{"formula": "a-In–Ga–Zn–O with cation ratio In:Ga:Zn = 3:2:1", "case": "O atom (bonded to 2 In and 1 Ga; 3.24 Å from the defect) at an O vacancy (charge 0; the missing O was bonded to 3 In; nearest metals In at 1.7 Å, In at 2.0 Å, In at 2.3 Å, Ga at 3.0 Å and Ga at 3.5 Å)", "xc": "LAK on r²SCAN geometries", "remark": "such values missed their lab check; a learned potential made the glass", "¹⁷O QCC (C_Q) [MHz]": 5.55}
{"formula": "WZ GaN(0001) between W-terminated WN(0001) plates with no voltage across them", "case": "8 cation planes thick, NiAs-type WN strained to fit the film, single domain", "xc": "self-consistent HSE06 on r²SCAN+rVV10 geometries", "remark": "the same calculation in HSE06 missed its lab check; an interface reacted; carriers spilled into the film in r2SCAN+rVV10, so barriers and fields reflect a pinned band edge, not the interface; in GaN, electron barriers came out too high and hole barriers too low; a hybrid is unreliable in the metal", "electron Schottky barrier height with polarization pointing away from the interface [eV]": -0.06, "electron injection barrier at the electrode to which the polarization points [eV]": 0.74, "Schottky barrier for holes ΦBp (P away from the contact) [eV]": 3.30, "hole barrier Φh at the interface with positive bound polarization charge [eV]": 2.50}
{"formula": "the aqueous cleavage of the Si-C bond of Si(OH)2-CH2 in the ring Si(OH)2CH2(SiH2CH2) (a cluster model of SiC or SiCO) by HF2⁻", "case": "3 further explicit waters, etchant at 1 mol/L, associative path", "xc": "LC-ωPBE-D3(BJ)/SMD//B3LYP-D4", "remark": "this method missed its lab check", "ΔG‡ at 25 °C (maximum rise in G from the reactants or any prior minimum) [kJ mol⁻¹]": 90.1, "common logarithm of the transition-state theory (TST) rate per bond per second in 1 molar etchant at 25 °C": -3.0}
{"formula": "pre-reaction complex of the gas-phase ligand exchange PtHCl(CO)2 + BH3 → PtH2(CO)2 + BH2Cl", "case": "in the singlet electronic state", "xc": "PBE0-D3(BJ)//ωB97X-D3(BJ)", "remark": "not checked against measurements", "enthalpy relative to the separated reactants at 298 K [kJ mol⁻¹]": -53.8}
{"formula": "β-Si3N4(0001) terminated with 6.0 NH2 and 6.0 NH groups per nm²", "case": "reaction B-N-H* + Ti(NMe2)4 → B-N-Ti(NMe2)3* + HNMe2 (next cycle's ligand exchange; following N-H* + BCl3 → N-BCl2* + HCl and then N-BCl2* + NH3 → N-BCl(NH2)* + HCl and then N-BCl(NH2)* + NH3 → N-B(NH2)2* + HCl; the grafted B is bonded to one NH of the surface), periodic cell with a 1.50 nm² cross section", "xc": "transition-state theory on HSE06-D3(BJ)//r²SCAN+rVV10", "remark": "r2SCAN+rVV10 missed its lab check on barriers", "decadic logarithm of the unimolecular rate constant (s⁻¹) for reaction of the adsorbed complex at 100 °C": 4.6, "decadic logarithm of the unimolecular rate constant (s⁻¹) for reaction of the adsorbed complex at 200 °C": 6.2, "decadic logarithm of the unimolecular rate constant (s⁻¹) for reaction of the adsorbed complex at 300 °C": 7.2, "decadic logarithm of the unimolecular rate constant (s⁻¹) for reaction of the adsorbed complex at 400 °C": 7.9}
{"formula": "monoclinic hafnium dioxide", "case": "S_O–Sr_Hf complex, charge +1, spin 1/2, on the O site with 3 Hf at a mean 2.08 Å, about C1 symmetry, nucleus: Hf with 7 O at 2.09 to 2.25 Å and 1 S at 2.57 Å, 2.57 Å from the atom with the most spin", "xc": "r²SCAN on HSE06 geometries", "remark": "this charge is never the stable one", "atomic spin population (Voronoi partitioning) [electrons]": 0.002}
{"formula": "HfF4 (100)", "case": "reaction Hf* + 4 F* + 3 iPrOH(g) → Hf vacancy + HfF(OiPr)3(g) + 3 HF(g) at a top Hf atom (originally bonded to 6 F), lateral cell area of 1.52 nm²", "xc": "HSE06-D3(BJ)//r²SCAN+rVV10", "remark": "r2SCAN+rVV10 missed its lab check on which materials etch", "net reaction energy per atom removed [eV]": 4.26}
{"formula": "N vacancy with 2 H atoms added near the interface between Al2O3 and GaN(0001)", "case": "0.9 Å from the Al2O3/N-face GaN(000-1) interface (interface 2), on the GaN side", "xc": "r2SCAN", "remark": "one site in one model; a metastable level in HSE06; the passivant doesn't stay bonded at the defect; includes a wider rearrangement of the stack; the defect moves or rebonds away from this site; an unsure charge correction; the same calculation in HSE06 missed its lab check", "+5/+4 trap level above the GaN valence band edge [eV]": 1.68}
{"formula": "orthorhombic zirconium disilicide (ZrSi2)", "sg": "Cmcm, orthorhombic", "case": "C49 structure, axes c < a < b, in shear on (100) along [001], other stresses relaxed", "xc": "PBEsol", "true shear stress at a shear strain of 1.4% [GPa]": 1.90, "true shear stress at a shear strain of 3.5% [GPa]": 4.71, "true shear stress at a shear strain of 7% [GPa]": 9.10, "true shear stress at a shear strain of 10.5% [GPa]": 12.9}
{"formula": "Pd migration along the Σ5 (210)[001] symmetric tilt grain boundary in fcc Ir", "xc": "RPBE", "remark": "the same calculation in r2SCAN missed its lab check", "E_seg relative to the most stable bulk Ir site (negative = bound) [eV]": -0.58}
{"formula": "β-ZrF4(-111)", "case": "ligand transfer F* + Ga(NMe2)3 → NMe2* + GaF(NMe2)2, which hands NMe2 to a top Zr atom (originally bonded to 6 F), 1.80 nm² cell", "xc": "rev-vdW-DF2//r²SCAN+rVV10", "remark": "not checked against measurements", "energy of the most strongly bound state found relative to the separated reactants [eV]": -1.62, "ΔEr from the lowest-energy bound state found to the separated products [eV]": 1.72}
{"formula": "SiH2Cl2 adsorbed on Si-terminated MnP-type RhSi(011) (axes b < a < c) precovered with 4.4 PF3 per nm²", "case": "simulation cell of 1.58 nm² in the surface plane", "xc": "rev-vdW-DF2", "net Bader charge of the adsorbate [e]": 0.03, "work function shift upon adsorption [eV]": 0.14, "highest-frequency harmonic mode of the adsorbate [cm⁻¹]": 2217}
{"formula": "pristine (101) face of TiO2 in the anatase structure", "case": "ordered monolayer of the thiol C6HF5S (R-SH → RS* + H*, R = pentafluorophenyl, H* on a surface anion), 2.07 molecules/nm², 2 per cell", "xc": "optB88-vdW on rev-vdW-DF2 geometries", "remark": "this kind of calculation missed its lab check; such changes were mostly too negative", "coating-induced vacuum level shift without band bending [eV]": 0.39}
{"formula": "clean TiN(100)", "case": "band of the antisymmetric Hf-Cl stretch of Cl bonded to Hf and Ti (one mode per cell) at the reacting site after the step HfCl4 → HfCl3* + Cl*, lateral cell size 1.2 nm²", "xc": "rev-vdW-DF2", "remark": "not checked against measurements; the product may have lower forms", "IR intensity per cell from the dynamic dipole normal to the surface [km/mol]": 0.2}
{"formula": "the aqueous cleavage of the Si-Ge bond of SiH2(GeH3)-GeH3 (a cluster model of SiGe) by water", "case": "4 further explicit waters, in pure water, direct path with no adduct", "xc": "LC-ωPBE-D3(BJ)/SMD//B3LYP-D4", "remark": "this method missed its lab check; ωB97M-V's barriers for Ge and SiGe are far above those from measured etch rates", "ΔG‡ at 25 °C (maximum rise in G from the reactants or any prior minimum) [kJ mol⁻¹]": 138.0, "decadic logarithm of the Eyring–Polanyi rate per bond in s⁻¹ at 25 °C in neat water": -11.4}
{"formula": "amorphous Al2O3 with a surface OH density of 7.2 nm⁻²", "case": "N atom (in C11H24N3Zr; bonded to 2 C and Zr; accepting an H bond from O; one of 2 alike) of reacted ZrCp(NMe2)3 (turned into C11H24N3Zr (with H from the slab, on O)), adsorbate coverage of 0.45 per nm²", "xc": "r²SCAN ΔSCF on r²SCAN+rVV10 geometries", "remark": "its lab check passed, but had no case like this; one small patch, and a learned potential made the glass; the surface is metastable, as it has a lower form; other products may be lower", "EB(N 1s) (adsorbate-free surface E_vac = 0, calibrated to one experimental line) [eV]": 402.95}